DFT results

r2SCAN+D3(BJ) gives a sheet of C1 S2 V2 (P-3m1) (layer count 1) an E_f of -0.88 eV/atom. LDA predicts that a sheet of Pt1 Se6 Sn2 (R-3) (layer count 1) has an E_f of -0.34 eV/atom. r2SCAN+D3(BJ) predicts that Hf2AlC MAX phase (remark: doubtful: it includes the strain energy of another functional's geometry) has an E_f of -0.80 eV/atom. PBEsol predicts that Al1 La3 Mg1 S7 (P63) has an E_f of -1.92 eV/atom. LDA predicts that Mg3V2O8 (Cmce) (remark: doubtful: it includes the strain energy of another functional's geometry) has an E_f of -2.95 eV/atom. MACE-MPA-0 (machine-learned potential) gives C54 TiGe2 (Fddd) an E_f of -0.43 eV/atom. LAK predicts that Ag3 Cu4 (I4mm) (remark: doubtful: it includes the strain energy of another functional's geometry) has an E_f of 0.13 eV/atom. r2SCAN predicts that Au2 La8 Pt1 (C2/m) has an E_f of -0.57 eV/atom. LDA predicts that a sheet of α-SnO (layer count 1) has an E_f of -1.28 eV/atom. r2SCAN predicts that Co1 Ge1 Ta1 (P-43m) has an E_f of -0.07 eV/atom. MACE-MPA-0 (machine-learned potential) predicts that As2 Ca1 Co4 (P42/mnm) has an E_f of -0.39 eV/atom. LDA gives Li1 O3 Ru1 (P21/m) (remark: doubtful: it includes the strain energy of another functional's geometry) an E_f of -1.57 eV/atom. HSE06 gives Au4 Ti3 (I4/mmm) (remark: doubtful: it includes the strain energy of another functional's geometry) an E_f of -0.45 eV/atom. r2SCAN gives C2 Fe1 Mn5 (Pmn21) (remark: doubtful: it includes the strain energy of another functional's geometry) an E_f of 0.26 eV/atom. SCAN gives O1 P4 Sc5 (I4) (remark: doubtful: it includes the strain energy of another functional's geometry) an E_f of -1.93 eV/atom. HSE06 gives Mg4Sc6HfZr (I4/mmm) an E_f of -0.04 eV/atom. r2SCAN predicts that LiYF4 (I41/a) (remark: doubtful: it includes the strain energy of another functional's geometry) has an E_f of -4.05 eV/atom. r2SCAN predicts that Al1 As1 Ga1 In1 P2 (C2) has an E_f of -0.51 eV/atom. mBEEF predicts that Ge4 Se3 Te1 (P21/m) (remark: doubtful: it includes the strain energy of another functional's geometry) has an E_f of -0.06 eV/atom. MACE-MPA-0 (machine-learned potential) predicts that Rh2 Y2 Zn1 (Immm) has an E_f of -0.79 eV/atom. MACE-MPA-0 (machine-learned potential) predicts that Ca1 Tl3 (Pm-3m) has an E_f of -0.25 eV/atom. SG4 predicts that Ga2 Ru1 Sc3 Zn3 (P-62m) has an E_f of -0.42 eV/atom. r2SCAN gives Ag1 Hf1 Zr1 (I4mm) an E_f of -0.11 eV/atom. BLYP gives Pb5 S1 Se2 Te2 (Imm2) an E_f of -0.58 eV/atom.